1. gas-phase reaction Ru(C2H5)Cp(CO)2 + SiH(NH2)3 → RuH(C2H5)(CO)2 + Si(NH2)3(cyclo[CHCHCHCHCH]), second reactant: a molecular model of a hydride on nitride; surface modeled: silicon nitride: ωB97M-V//ωB97X-D3(BJ) (ωB97X-V for some structures) (remark: not checked against measurements) reaction enthalpy at 298 K 164.0 kJ/mol, Gibbs energy of reaction at 100 °C and 1 bar 153.5 kJ/mol, Gibbs energy of reaction at 200 °C and 1 bar 150.7 kJ/mol, Gibbs energy of reaction at 300 °C and 1 bar 147.7 kJ/mol, Gibbs energy of reaction at 400 °C and 1 bar 144.8 kJ/mol
2. gas-phase Ni(CO)$_{3}$(OH$_{2}$) fragmentation yielding Ni(CO)$_{3}$ and H$_{2}$O: ωB97M-V//ωB97X-D3(BJ) (remark: not checked against measurements) bond dissociation energy at 0 K 0.17 eV
3. OH adsorbate layer on the Si termination of ZrSi$_{2}$(021) (axis convention c < a < b), 0.92 nm² surface supercell: rev-vdW-DF2 (remark: the surface itself rearranges; may be far too high, as forms that rebuild the surface were set aside) work function (15.3 per nm²) 3.15 eV, mean Bader charge per adsorbate (15.3 per nm²) -0.81 e, work function (19.7 per nm²) 3.71 eV, mean Bader charge per adsorbate (19.7 per nm²) -0.81 e
4. gas-phase dissociation InBr3(py) → InBr2(py) + Br, py: pyridine: ωB97M-V//ωB97X-D3(BJ) (remark: not checked against measurements) bond dissociation energy at 0 K 3.44 eV
5. H⁻ + YH$_{2}$⁺ ion-pair channel of gas-phase YH$_{3}$ under electron impact: CCSD(T)//ωB97X-D3(BJ) (remark: not checked against measurements) thermochemical threshold energy at 0 K 8.57 eV
6. isolated system of one neutral phosphorus atom and one neutral tin atom, lowest-energy electronic solution found, vs. two non-interacting atoms: scalar-relativistic ωB97M-V (remark: not checked against measurements) interaction energy (0.25 Å apart) 8003.5 eV, interaction energy (0.3 Å apart) 5339.3 eV, interaction energy (0.35 Å apart) 3696.5 eV, interaction energy (0.4 Å apart) 2597.4 eV, interaction energy (0.45 Å apart) 1874.6 eV, interaction energy (0.5 Å apart) 1388.7 eV
7. hydroxylated monoclinic HfO2(-111), with 2.3 terminal OH and 2.3 bridging OH per nm², surface Hf atom (bonded to 6 O, and to Cl of the adsorbate; 1.6 Å below the adsorbate-free surface's top heavy atom) beside the adsorbed product of the step O-H* + HfCp2Cl2 → O-Hf(C5H5)2Cl* + HCl, coverage 0.76 per nm²: HSE06 ΔSCF on r2SCAN+rVV10 geometries (remark: its lab check passed, but had no case like this; its calibration, in a metal, may not carry over; the product may have lower forms; less sure for a transition metal in a compound) core-level Hf 4f7/2 binding energy (from the vacuum level of the adsorbate-free surface, calibrated to one measured line) 21.59 eV
8. layered hexagonal (held flat) AlN with Y on 16.7% of the cation sites, clamped to the wurtzite phase's (0001) plane at +1% biaxial strain, one quasi-random Al40Y8N48 cell: r2SCAN (remark: the same calculation in HSE06 missed its lab check) calculated band gap (counting any defect levels) 2.56 eV
9. bare Si(001)-2×1 surface, reaction PH2C(CH3)3(g) → PHC(CH3)3* + H* (dissociative adsorption) at neighbouring atoms of two dimers in one row (bare Si and bare Si), surface cell area 2.36 nm²: r2SCAN+rVV10 (remark: not checked against measurements; the path was followed in a higher electronic state) reaction energy (from the separated reactants to the product) -2.35 eV
10. amorphous Ga$_{2}$O$_{3}$ (a-Ga$_{2}$O$_{3}$), O atom (bonded to 3 Ga; 2.65 Å from the defect) at interstitial H (charge -1; as a hydroxyl; nearest metals Ga at 2.5 Å, Ga at 2.5 Å, Ga at 2.8 Å, Ga at 3.0 Å and Ga at 3.0 Å): LAK on r2SCAN geometries (remark: such values missed their lab check; a learned potential made the glass; metals trap two of the electrons, and in HSE06 such forms are almost never as stable as charge +1; includes a lasting rearrangement of the glass) quadrupole coupling C_Q of ¹⁷O 4.25 MHz
11. tungsten atom replacing sulfur in a free-standing 2H-WS$_{2}$ monolayer: rev-vdW-DF2 most stable charge with Fermi level in mid gap 0.00 e
12. C [Fd$\bar{3}$m, #227], F$_{\mathrm{i}}$, q = +1, without phonon-carrier scattering: HSE06 (partly with r2SCAN force constants) + T-matrix and Boltzmann transport (remark: the same calculation in r2SCAN missed its lab check on dopants that give free carriers; from a small supercell, whose images affect the defect strongly; rough, as an atom is too loosely held to be harmonic) threshold defect concentration (lowering the lattice thermal conductivity at 300 K by 10%) 3.7e+18 cm⁻³, threshold defect concentration (lowering the lattice thermal conductivity at 300 K by 50%) 5.5e+19 cm⁻³
13. a Ga vacancy near the interface of amorphous Al2O3 on amorphous InGaZnO4, 0.4 Å into the amorphous InGaZnO4 from interface 1: HISS (remark: one site in one model; the glass itself may hold the carrier; includes a wider rearrangement of the stack; the same calculation in HSE06 missed its lab check) transition level above valence band of amorphous InGaZnO4 (-1/-3) 2.58 eV
14. Pt(110) + 13.8 Cl/nm² (adsorbed on the bare surface), surface unit cell of 0.87 nm²: r2SCAN+rVV10 (remark: a rebuilt layer, which a real surface needn't reach; from a provisional projection; its electronic state is in doubt; r2SCAN+rVV10's magnetism here may be an artefact) mean ICOHP of the intact back bonds to Pt before the modification (surface Pt bonded to 1 Cl of the added atoms) -1.16 eV, mean ICOHP of the intact back bonds to Pt after the modification (surface Pt bonded to 1 Cl of the added atoms) -1.11 eV
15. appearance of O⁺ from gaseous NbOBr under electron impact (co-products: NbBr + 2 e⁻): B2GP-PLYP-D3(BJ)//ωB97X-D3(BJ) (remark: not checked against measurements) thermochemical threshold energy at 0 K 21.37 eV
16. amorphous In-Ga-Zn-O (In:Ga:Zn = 1:1:4), O atom (neighbours Zn at 1.99 Å (which has 4 O), Zn at 2.00 Å (4 O), Zn at 2.02 Å (3 O), Zn at 2.03 Å (3 O); 1.81 Å from the defect) at an O vacancy holding two H (charge 0; as two H on metals; the missing O was bonded to 4 Zn; nearest metals Zn at 1.9 Å, Zn at 2.0 Å, Zn at 2.1 Å, Zn at 2.1 Å and Zn at 3.7 Å): LAK on r2SCAN geometries (remark: such values missed their lab check; a learned potential made the glass; includes a lasting rearrangement of the glass) quadrupole coupling C_Q of ¹⁷O -2.31 MHz, field-gradient asymmetry η 0.07